Calculated properties

We ran PBEsol on Pt3Mo [No. 139] and found that its ρ0λ within the basal plane is 7.427 10⁻¹⁶ Ω m² and its ρ0 × λ (∥ c) is 13.98 10⁻¹⁶ Ω m².
When AlPdCaGe [No. 160] is calculated with r²SCAN+D3(BJ)-ATM, the ρ0λ within the basal plane is 12.59 10⁻¹⁶ Ω m² and the ρ0 × λ (∥ c) is 15.54 10⁻¹⁶ Ω m².
We ran r2SCAN on PdMoHf2 [No. 123] and found that its ρ0λ within the basal plane is 10.50 10⁻¹⁶ Ω m² and its ρ0 × λ (∥ c) is 16.73 10⁻¹⁶ Ω m².
We ran r2SCAN on Pd2HfSr [No. 123] and found that its ρ0λ within the basal plane is 13.50 10⁻¹⁶ Ω m² and its ρ0 × λ (∥ c) is 17.17 10⁻¹⁶ Ω m².
We ran r2SCAN on PdAuCa2 [No. 123] and found that its ρ0λ within the basal plane is 14.35 10⁻¹⁶ Ω m² and its ρ0 × λ (∥ c) is 13.62 10⁻¹⁶ Ω m².
We ran r2SCAN on NbZnIn2 [P4/mmm] and found that its ρ0λ within the basal plane is 13.60 10⁻¹⁶ Ω m² and its ρ0 × λ (∥ c) is 12.97 10⁻¹⁶ Ω m².
When ZnZr3Ti2 [P4/mmm] is calculated with PBEsol, the ρ0λ within the basal plane is 8.020 10⁻¹⁶ Ω m², the ρ0 × λ (∥ c) is 17.66 10⁻¹⁶ Ω m², the Voigt-Reuss-Hill Poisson ratio ν_VRH is 0.359, the longitudinal sound speed in the polycrystalline material is 4.814 km s⁻¹, the transverse elastic wave velocity in the polycrystal is 2.260 km s⁻¹ and the Debye temperature from elastic wave velocities is 283.7 K.
When AlAu2In [No. 123] is calculated with r2SCAN, the ρ0λ within the basal plane is 7.800 10⁻¹⁶ Ω m² and the ρ0 × λ (∥ c) is 7.652 10⁻¹⁶ Ω m².
When Hf2NbAg [P4/mmm] is calculated with r2SCAN, the ρ0λ within the basal plane is 8.113 10⁻¹⁶ Ω m² and the ρ0 × λ (∥ c) is 13.50 10⁻¹⁶ Ω m².
We ran PBEsol on InMg2 [No. 139] and found that its ρ0λ within the basal plane is 8.178 10⁻¹⁶ Ω m², its ρ0 × λ (∥ c) is 9.227 10⁻¹⁶ Ω m², its Voigt-Reuss-Hill Poisson ratio ν_VRH is 0.337, its longitudinal sound speed in the polycrystalline material is 3.957 km s⁻¹, its transverse elastic wave velocity in the polycrystal is 1.963 km s⁻¹ and its Debye temperature from elastic wave velocities is 232.0 K.
We ran r2SCAN on SnGaPdLa [No. 160] (lattice fixed to that of LaPdGaAl) and found that its ρ0λ within the basal plane is 13.16 10⁻¹⁶ Ω m² and its ρ0 × λ (∥ c) is 23.02 10⁻¹⁶ Ω m².
When PdMoZr2 [No. 123] (lattice fixed to that of Ta2MoPd) is calculated with r2SCAN, the ρ0λ within the basal plane is 13.11 10⁻¹⁶ Ω m² and the ρ0 × λ (∥ c) is 13.93 10⁻¹⁶ Ω m².
We ran r2SCAN on ZnMg3 [P-6m2] and found that its ρ0λ within the basal plane is 10.92 10⁻¹⁶ Ω m² and its ρ0 × λ (∥ c) is 10.49 10⁻¹⁶ Ω m².
When Au2MgCaBa [No. 119] is calculated with PBEsol, the ρ0λ within the basal plane is 16.73 10⁻¹⁶ Ω m², the ρ0 × λ (∥ c) is 16.69 10⁻¹⁶ Ω m², the Voigt-Reuss-Hill Poisson ratio ν_VRH is 0.373, the longitudinal sound speed in the polycrystalline material is 2.889 km s⁻¹, the transverse elastic wave velocity in the polycrystal is 1.298 km s⁻¹ and the Debye temperature from elastic wave velocities is 145.2 K.
When VTaC2 [R-3m] (on the lattice of HfTaC2) is calculated with r2SCAN, the ρ0λ within the basal plane is 9.132 10⁻¹⁶ Ω m² and the ρ0 × λ (∥ c) is 15.49 10⁻¹⁶ Ω m².
We ran r²SCAN+SOC on B2 RuAl [Pm-3m] (-3.6% uniaxial strain along [001], other dimensions held) and found that its ρ0λ within the basal plane is 5.812 10⁻¹⁶ Ω m², its ρ0 × λ (∥ c) is 5.168 10⁻¹⁶ Ω m², its ΔE vs. the undeformed cell is 20.55 meV per atom and its applied uniaxial stress (σ > 0 for tension) is -14.37 GPa.